With r2SCAN meta-GGA, we obtain for an In atom (bonded to 5 O; to 6 O without the defect; 2.72 Å from the defect) at an O vacancy holding one H (charge +1; as H on metal; the missing O was bonded to 1 In, 1 Ga and 1 Zn; nearest metals Ga at 2.1 Å, Zn at 2.1 Å, In at 2.7 Å, Ga at 2.7 Å and Zn at 3.1 Å) in In-Ga-Zn oxide (amorphous, 1:4:1 metal atomic ratio) (remark: such values missed their lab check, which had only other elements; a learned potential made the glass) a ¹¹⁵In NMR quadrupolar coupling parameter C_Q of 208 MHz and an asymmetry parameter of the nuclear quadrupole interaction of 0.48.
Calculations on an In atom (bonded to 6 O; 2.45 Å from the defect) at an O vacancy holding two H (charge +2; as one H on metal and a hydroxyl; the missing O was bonded to 2 In and 1 Ga; nearest metals Ga at 1.9 Å, In at 2.7 Å, Ga at 3.0 Å, Ga at 3.2 Å and In at 3.4 Å) in non-crystalline In-Ga oxide of metal composition In:Ga = 1:2 with LAK on r2SCAN geometries (remark: such values missed their lab check, which had only other elements; a learned potential made the glass) yield a ¹¹⁵In NMR quadrupolar coupling parameter C_Q of -131 MHz.
Calculations on an In atom (bonded to 6 O; 3.87 Å from the defect) at an O vacancy with one H 3.8 Å away (charge -1; as H on metal; the missing O was bonded to 3 In; the metals nearest to the vacant site are In at 1.8 Å, In at 1.9 Å, In at 2.2 Å, In at 3.5 Å and In at 3.5 Å) in a-In2O3 with LAK on r2SCAN geometries (remark: such values missed their lab check, which had only other elements; a learned potential made the glass; it may ionize in a larger cell; metals trap two of the electrons, and in HSE06 such forms are almost never as stable as charge +1) yield a ¹¹⁵In NMR quadrupolar coupling parameter C_Q of 316 MHz.
Calculations on an In atom (bonded to 5 O and 1 H; to 5 O without the defect; 2.21 Å from the defect) at an O vacancy holding one H (charge +1; as H on metal; the missing O was bonded to 1 In and 2 Zn; nearest metals Zn at 1.7 Å, Zn at 1.9 Å, In at 2.2 Å, Zn at 3.3 Å and Zn at 3.5 Å) in non-crystalline In-Zn oxide of metal composition In:Zn = 1:1 with LAK on r2SCAN geometries (remark: such values missed their lab check, which had only other elements; a learned potential made the glass) yield a ¹¹⁵In NMR quadrupolar coupling parameter C_Q of 313 MHz.
Calculations on an In atom (bonded to 6 O; 3.82 Å from the defect) at an O vacancy (charge 0; the missing O was bonded to 1 In and 2 Zn; nearest metals Zn at 1.6 Å, Zn at 1.6 Å, In at 1.8 Å, In at 3.1 Å and In at 3.6 Å) in amorphous In-Zn oxide (In:Zn = 5:1) with HSE06 on r2SCAN geometries (remark: such values missed their lab check, which had only other elements; a learned potential made the glass) yield a ¹¹⁵In NMR quadrupolar coupling parameter C_Q of -243 MHz.
With r2SCAN with semicore states, we obtain for an In atom (bonded to 5 O at 2.07 to 2.19 Å) in amorphous In-Ga oxide (In:Ga = 1:1) (defect-free, quenched sample 7) (remark: such values missed their lab check, which had only other elements; a learned potential made the glass) a ¹¹⁵In NMR quadrupolar coupling parameter C_Q of 141 MHz.
With HSE06 on r2SCAN geometries, we obtain for an In atom (bonded to 5 O and 1 H; to 5 O without the defect; 2.38 Å from the defect) at two interstitial H from a split H2 (charge 0; as one H on metal and a hydroxyl; the metals nearest to either H are In at 1.9 Å, In at 2.4 Å, Ga at 2.4 Å, In at 2.5 Å and In at 2.9 Å) in non-crystalline In-Ga oxide of metal composition In:Ga = 3:1 (remark: such values missed their lab check, which had only other elements; a learned potential made the glass) a ¹¹⁵In NMR quadrupolar coupling parameter C_Q of 264 MHz.
With r2SCAN with semicore states, we obtain for an In atom (bonded to 6 O at 2.11 to 2.40 Å) in amorphous In-Ga-Zn oxide (In:Ga:Zn = 2:3:1) (defect-free, quenched sample 6) (remark: such values missed their lab check, which had only other elements; a learned potential made the glass) a ¹¹⁵In NMR quadrupolar coupling parameter C_Q of 70 MHz.